DFT results

HSE06 run on Sc₃NTe₃ (space group P2₁/c, monoclinic) finished: theoretical minimum direct band gap = 1.29 eV, theoretical E_g (with SOC) = 1.09 eV, theoretical lowest direct energy gap with spin–orbit effects = 1.11 eV
HSE06 run on SrGeS₂ (space group C2/m, monoclinic) finished: theoretical minimum direct band gap = 0.93 eV, theoretical E_g (with SOC) = 0.88 eV
HSE06 run on BaSrMnTe₃ (space group Cmcm, orthorhombic) finished: theoretical minimum direct band gap = 2.30 eV, theoretical E_g (with SOC) = 1.94 eV
HSE06 run on Ga(NH₃)₂Cl₃ (space group C2/m, monoclinic) finished: theoretical minimum direct band gap = 5.25 eV, theoretical E_g (with SOC) = 4.85 eV
HSE06 run on (NH₄)₂Mo₄O₁₃ (space group P1̄, triclinic) finished: theoretical minimum direct band gap = 4.65 eV, theoretical E_g (with SOC) = 4.59 eV
HSE06 run on Cs₂MgI₃Br (space group Immm, orthorhombic) finished: theoretical minimum direct band gap = 4.08 eV, theoretical E_g (with SOC) = 3.74 eV, theoretical lowest direct energy gap with spin–orbit effects = 3.74 eV
HSE06 run on CaBiRhO₆ (space group P3̄1c, trigonal) finished: theoretical minimum direct band gap = 0.93 eV
r²SCAN run on Sr₃CaMn₂O₅S₂ (space group I4̄m2, tetragonal) finished: theoretical minimum direct band gap = 1.10 eV
HSE06 run on Ag₃PaF₈ (space group I4/mmm, tetragonal) finished: theoretical minimum direct band gap = 4.10 eV, theoretical E_g (with SOC) = 3.81 eV, theoretical lowest direct energy gap with spin–orbit effects = 3.85 eV
GW (G0W0 from r2SCAN) run on Ca₃Ga₂N₄ (space group C2/c, monoclinic) finished: theoretical minimum direct band gap = 3.42 eV, quasiparticle renormalization factor Z at the VBM = 0.77, quasiparticle weight at the conduction band minimum = 0.81, theoretical E_g (with SOC) = 3.42 eV, theoretical lowest direct energy gap with spin–orbit effects = 3.42 eV
HSE06 run on CsTl₂LaCl₆ (space group R3, rhombohedral) finished: theoretical minimum direct band gap = 5.35 eV, theoretical E_g (with SOC) = 4.77 eV, theoretical lowest direct energy gap with spin–orbit effects = 4.95 eV
r²SCAN run on CdGa₂TeO₆ (space group C2/c, monoclinic) finished: theoretical minimum direct band gap = 3.26 eV, theoretical E_g (with SOC) = 3.21 eV